Calculations on electron carriers in SnY2Te4 [C2/m] with r2SCAN with spin–orbit coupling (remark: The undoped crystal's own electrons and holes change the coefficient by 10 μV/K or more up to 10¹⁸ per cm³ at 600 K and up to 10¹⁹ at 900 K, and the second set's often at heavier doping and lower temperature too. Those values hang on the gap, and on giving electrons and holes the same relaxation time. r2SCAN usually makes a gap too narrow. HSE06 gives these bands a gap of 0.77 eV) yield a thermoelectric power (TEP) at 900 K with doping of 1e+18 per cubic centimetre of -203 uV/K, a thermoelectric power (TEP) at 900 K with doping of 1e+19 per cubic centimetre of -391 uV/K, a thermoelectric power (TEP) at 900 K with doping of 1e+20 per cubic centimetre of -258 uV/K and a thermoelectric power (TEP) at 900 K with doping of 1e+21 per cubic centimetre of -90 uV/K.